First-principles data

## clean NiO(100), reaction Ni* + WCl6(g) → [1 W in Ni's place, with 4 Cl adsorbed]* + NiCl2(g) at a top Ni atom (originally bonded to 5 O), 1.38 nm² cell
ωB97M-V//r2SCAN+rVV10 results
remark: not checked against measurements; another spin state is close in energy
reaction energy of the conversion: -2.61 eV

## V_O–2H complex near the interface of a-Al2O3 on a-InGaZn4O7, 5.2 Å into the amorphous Al2O3 from interface 1
HISS results
remark: one site in one model; a nearby site is lower; a lower state of another sort isn't counted; includes a wider rearrangement of the stack; a lower structure may be missing; not checked against measurements
binding energy (positive if bound) relative to 2 free H atoms (charge +2 before and after): 4.50 eV
binding energy (positive if bound) relative to 2 free H atoms (Fermi level at the CBM of amorphous InGaZn4O7): 4.50 eV

## B2 LaMg (Pm-3m), r2SCAN structure
HSE06 + Boltzmann transport with a constant relaxation time results
remark: the same calculation in r2SCAN missed its lab check on Hall coefficients for a constant mean free path
ordinary weak-field Hall coefficient at 295 K (negative if electron-like): -1.25 ×10⁻¹⁰ m³/C

## rupture of the Al–N bond of Al(OH)2(H2O)-NHAl(OH)2(H2O) (a molecular model of AlN) in water on attack by HO2⁻ (whose O–O linkage stays intact), 3 further explicit waters, etchant at 1 mol/L, a path on which the metal first binds the new group
r2SCAN-D4/SMD//B3LYP-D4 results
remark: this method missed its lab check; the metal has fewer neighbors than in many solids, so may react far more easily than its film; the metal may hold too few waters; ωB97M-V's barriers on metals are below measured ones; forms with a further bridge, which can be much lower, were left out
Gibbs energy barrier at 25 °C (largest rise from the reactants or any minimum reached first): 62.3 kJ/mol
log10 of the Eyring rate per bond in s⁻¹ (25 °C, 1 mol/L of etchant): 1.9

## gas-phase reaction GeH3F → GeH2F + H
a collision-limit estimate on PBE0-D3(BJ) results
remark: not checked against measurements
log10 of an upper bound on the high-pressure rate constant in s⁻¹ (200 °C): -20.2
log10 of an upper bound on the high-pressure rate constant in s⁻¹ (300 °C): -13.7
log10 of an upper bound on the high-pressure rate constant in s⁻¹ (400 °C): -9.1

## gaseous AlMe2(NEtMe), name: (ethylmethylamido)dimethylaluminium
r2SCAN-D4//ωB97X-D3(BJ) results
remark: this method's mean absolute error is over its lab check's limit
vertical ionization energy: 7.85 eV

## amorphous Al2O3 with 7.2 OH groups/nm², surface Al atom (bonded to 5 O, and to N of the adsorbate; 1.8 Å below the adsorbate-free surface's top heavy atom) beside intact adsorbed HNEt2, coverage 0.90 per nm²
r2SCAN+rVV10 results
remark: one small patch, and a learned potential made the glass; the surface is metastable, as it has a lower form
shortest bond length Al-O: 1.83 Å
longest bond length Al-O: 2.20 Å
bond length Al-N (to the adsorbate): 2.08 Å

## H_i in a-In-Ga-Zn-O (In:Ga:Zn = 2:1:3), 162-atom sample no. 1
DD-PBE0 + transition-state theory with r2SCAN prefactors results
remark: a learned potential made the glass; the activation energy is too high, to judge by measurements
log10 of the defect's diffusivity in cm²/s (charge +1, at 100 °C): -20.2
log10 of the defect's diffusivity in cm²/s (charge +1, at 200 °C): -16.2
log10 of the defect's diffusivity in cm²/s (charge +1, at 300 °C): -13.7
log10 of the defect's diffusivity in cm²/s (charge +1, at 400 °C): -11.8

## interstitial O2 in amorphous In-Ga-O (In:Ga = 2:1), at a site beside a void where it rests at charge 0 as a triplet O2 molecule, with O bonded to no metal, and O bonded to In at 2.62 Å, Fermi level at the conduction band minimum, against O2 gas
DFT-r2SCAN results
remark: a learned potential made the glass; not checked against measurements, and a related check on crystals missed; without dispersion; one site in one model
formation energy (charge 0): 1.52 eV
formation energy (charge -1): 1.05 eV
formation energy (charge -2): 0.51 eV

## the gas-phase reaction La(OtBu)3 → La(OtBu)2 + OtBu
ωB97M(2)//PBE0-D3(BJ) results
remark: not checked against measurements
bond dissociation enthalpy at 298 K: 451.0 kJ/mol

## product complex of the gas-phase abstraction Ni(tmeda)Cl2 + OH → Ni(CH3N(CH3)CH2CHN(CH3)CH3)Cl2 + H2O, doublet; tmeda: tetramethylethylenediamine
ωB97M-V//ωB97X-D3(BJ) (ωB97X-V for some structures) results
remark: not checked against measurements; spin-contaminated
enthalpy at 298 K relative to the separated reactants: -164.4 kJ/mol

## a-SiOCN (11 at.% H, Si40O40N18C10H14 supercell), reaction Si-O + H2O → Si-OH + H-O of one molecule with one Si-O bond, at one 1.68 Å bond picked for a low transition state, with the attacked Si bonded to 2 O and 2 C, and the leaving O to 2 Si at an angle of 133° to the bond, at the transition state
r2SCAN+rVV10 results
remark: the glass is a bond-switching model; the attacked bond doesn't fully break
Bader charge of the attacked Si: 3.01 e
Bader charge of the leaving O: -1.56 e
Bader charge of the molecule's O: -1.42 e
Bader charge of the transferred H: 0.65 e

## NiCl2(10-14), reaction Ni(CO)* + CO(g) → Ni(CO)2* at a top Ni atom (originally bonded to 5 Cl), 1.44 nm² cell
HSE06-D3(BJ)//r2SCAN+rVV10 results
remark: not checked against measurements
reaction energy of the ligand's uptake: 0.32 eV

## α-GaN, N vacancy, charge +3, no free-carrier scattering, 1e20 defects/cm³
PBEsol (partly with r2SCAN force constants) + T-matrix and Boltzmann transport results
remark: the same calculation in r2SCAN missed its lab check on dopants that give free carriers; the defect's scattering is probably a little low; a lower structure may have been missed; this charge state may not be the stable one
lattice thermal conductivity at 300 K (perpendicular to c): 91.5 W/(m K)
lattice thermal conductivity at 300 K (along c): 87.7 W/(m K)

## phenol adsorbed on bare Si(100), with buckled dimers (p(2×2)), coverage 0.85 per nm², intact
r2SCAN+rVV10 results
net Bader charge on the adsorbate: -1.20 e
vacuum level shift on adsorption: -0.50 eV

## gas-phase reaction Lu(OiPr)3 → Lu(OiPr)2 + OiPr
a collision-limit estimate on ωB97M(2)//PBE0-D3(BJ) results
remark: not checked against measurements
log10 of an upper bound on the high-pressure rate constant in s⁻¹ (200 °C): -30.3
log10 of an upper bound on the high-pressure rate constant in s⁻¹ (300 °C): -21.8
log10 of an upper bound on the high-pressure rate constant in s⁻¹ (400 °C): -15.7

## amorphous In2O3, H atom (neighbours In at 1.88 Å (which has 4 O), In at 2.10 Å (5 O); nearest O at 2.70 and 2.72 Å) at an O vacancy holding two H (charge +2; as one H on metal and a hydroxyl; the missing O was bonded to 4 In; nearest metals In at 2.1 Å, In at 2.5 Å, In at 2.8 Å, In at 2.9 Å and In at 3.5 Å)
DFT-r2SCAN results
remark: such values missed their lab check, which had only other elements; a learned potential made the glass
quadrupole coupling C_Q of ²H: 0.033 MHz
field-gradient asymmetry η: 0.73

## monoclinic (P21/c) ZrO2 with Mg on 3.12% of the cation sites and compensating vacancies on 1.56% of the O sites, clamped to the polar phase's (001) plane at 0% biaxial strain, in its own lowest orientation, one quasi-random Zr31MgO63 cell
DFT (LDA) results
remark: not checked against measurements
energy relative to the polar Pca21 film: -32.7 meV per formula unit

## gaseous Ir(O2CH), name: (formato)iridium
r2SCAN-D4//ωB97X-D3(BJ) results
remark: not checked against measurements; a ground state's spin is unsure; an electronic state is unsure
anion vertical detachment energy (the anion is rearranged): 2.30 eV

## nitrogen substituting for oxygen in amorphous indium gallium zinc oxide (In:Ga:Zn = 4:1:1), at an O site originally bonded to In at 2.07 Å, In at 2.10 Å, In at 2.23 Å
DFT-r2SCAN results
remark: a learned potential made the glass; not checked against measurements, and a related check on crystals missed; one site in one model
reaction energy of filling the O vacancy (negative if favourable) (from ½N2, charge 0 when empty and -1 when filled, Fermi level at the conduction band minimum): 1.34 eV
reaction energy of filling the O vacancy (negative if favourable) (from ½N2, charge +2 when empty and -1 when filled, Fermi level at the conduction band minimum): 2.24 eV

## cyclo[CH2CHCHCHCHCH] adsorbed on Rh(111) precovered with 7.9 CO per nm², 1.01 nm² cell
optB88-vdW//rev-vdW-DF2 results
remark: the same calculation in rev-vdW-DF2 missed its lab check on clean surfaces
formation energy (against CH4(g) and H2(g)): 4.89 eV
change in adsorption energy from the clean surface (positive if weaker): 0.76 eV

## amorphous In-Ga-Zn oxide (In:Ga:Zn = 5:1:6), O atom (bonded to 2 In and 2 Zn; 2.82 Å from the defect) at an O vacancy holding one H (charge +1; as H on metal; the missing O was bonded to 3 In; nearest metals In at 2.1 Å, In at 2.3 Å, In at 2.6 Å, In at 2.9 Å and In at 3.3 Å)
HSE06 on r2SCAN geometries results
remark: such values missed their lab check; a learned potential made the glass
quadrupole coupling C_Q of ¹⁷O: -1.98 MHz

## the gas-phase protolysis MoO2Br2 + (CH3)3CNH2 → MoO2((CH3)3CNH)Br + HBr
PW6B95-D3(BJ)//ωB97X-D3(BJ) results
remark: the same calculation in ωB97M-V missed its lab check on activation energies
activation enthalpy at 298 K (from separated reactants, singlet path): 37.9 kJ/mol

## bare Mo(110), band of the in-plane vibration of H bonded to three Mo (mixed with the up-and-down vibration of H bonded to three Mo; 2 modes per cell) at the reacting site after the step NH3 → NH2* + H* (NH3 dissociates at a bond to H), 1.1 nm² cell
r2SCAN+rVV10 results
remark: such values missed their lab check in r2SCAN+rVV10; the product may have lower forms
harmonic wavenumber of the band's lowest mode: 797 cm-1
harmonic wavenumber of the band's highest mode: 827 cm-1